| formula | case | method | remark | result |
|---|---|---|---|---|
| rutile TiO2 with 4 In for Ti and 2 O vacancies in 8 formula units | lowest arrangement found, stress-free, space group Imma, the ideal rutile cell's axes a ≤ b | PBEsol on r²SCAN+rVV10 geometries | not checked against measurements; the rutile cell is probably only metastable | mean Born effective charge Z*aa of In 3.60 e; average Born dynamical charge of In along b 3.60 e; mean Born effective charge Z*cc of In 3.46 e; mean Born effective charge Z*aa of Ti 4.28 e; average Born dynamical charge of Ti along b 4.28 e; mean Born effective charge Z*cc of Ti 5.54 e |
| rutile cell of 8 TiO2 formula units in which 2 In and 2 Ta occupy Ti sites | lowest arrangement found, stress-free, space group Ima2, the ideal rutile cell's axes a ≤ b | PBEsol on r²SCAN+rVV10 geometries | not checked against measurements | mean Born effective charge Z*aa of In 3.65 e; average Born dynamical charge of In along b 3.65 e; mean Born effective charge Z*cc of In 4.10 e; mean Born effective charge Z*aa of O -2.81 e; average Born dynamical charge of O along b -2.81 e; mean Born effective charge Z*cc of O -3.20 e |